Simulation summary

| crystal | space group | functional | ω_log [meV] | clean-limit London penetration depth [nm] | clean-limit coherence length [nm] | Fermi-surface variation of the superconducting energy gap Δ [%] | λ⟨ω²⟩ [meV²] |
|---|---|---|---|---|---|---|---|
| ReZn | P-6m2 | PBEsol | 15.5 | 56 | 96 | 75 | 190 |